W2Ru5Ni in Amm2, orthorhombic | HSE06 | bulk modulus B0: 340 GPa
ZrPdNiAl in P-6m2, hexagonal | PET-OMat-S (machine-learned potential) | bulk modulus B0: 146 GPa
VRh3 in Pm-3m, cubic | PET-OMat-S (machine-learned potential) | bulk modulus B0: 245 GPa
Mg4AuCu2Al in C2/m, monoclinic | PET-OMat-S (machine-learned potential) (remark: doubtful) | bulk modulus B0: 66 GPa
Ir3Cu5 in P4mm, tetragonal | SevenNet-l3i5 (machine-learned potential) | bulk modulus B0: 162 GPa
K2PdH6 in Fm-3m, cubic | r2SCAN | bulk modulus B0: 17 GPa
Fe6GaGe2 in P-62m, hexagonal | MACE-MPA-0 (machine-learned potential) | bulk modulus B0: 153 GPa
NiPd8In5 in Amm2, orthorhombic | MACE-MPA-0 (machine-learned potential) | bulk modulus B0: 111 GPa
Cu3NbS4 in I-42m, tetragonal, in the Cu3NbSe4 lattice | PET-OMAD-S (machine-learned potential) | bulk modulus B0: 37 GPa
NbMnFe in Imma, orthorhombic | PET-OMat-S (machine-learned potential) | bulk modulus B0: 170 GPa
Sr2IrPt3In4 in P-4m2, on the lattice of Sr2IrPt3Al4 | PET-OMAD-S (machine-learned potential) | bulk modulus B0: 183 GPa
Sc4RhCu3 in P4/mmm, tetragonal | MACE-MPA-0 (machine-learned potential) | bulk modulus B0: 91 GPa
ScPt3Ge in P4mm, tetragonal | HSE06 | bulk modulus B0: 137 GPa
Li2NbO3 in Immm, orthorhombic | MACE-MPA-0 (machine-learned potential) | bulk modulus B0: 139 GPa
Na5AgAs2 in R-3m, rhombohedral | PET-OMat-S+D3(BJ) (machine-learned potential) | bulk modulus B0: 30 GPa
EuNi2Ga in P63/mmc, hexagonal | SevenNet-l3i5 (machine-learned potential) | bulk modulus B0: 72 GPa
Cd4ZnSTe4 in Cm, monoclinic | Stillinger-Weber (force field) | bulk modulus B0: 48 GPa
TiTaNiAl5 in P2, monoclinic | PET-OMat-S (machine-learned potential) | bulk modulus B0: 125 GPa
ordered GaAs0.75P0.25 in P-43m, cubic | r2SCAN | bulk modulus B0: 78 GPa
USbS in I4/mmm, tetragonal | MACE-MPA-0 (machine-learned potential) | bulk modulus B0: 67 GPa
HfZrCo4 in F-43m | SevenNet-l3i5 (machine-learned potential) | bulk modulus B0: 186 GPa
ZnPb2S2Se in C2, monoclinic | PET-OMAD-S (machine-learned potential) | bulk modulus B0: 47 GPa
Lu2O in P-3m1 | PBEsol | bulk modulus B0: 99 GPa
CaCu2Al in R-3m, rhombohedral | MACE-MPA-0 (machine-learned potential) | bulk modulus B0: 49 GPa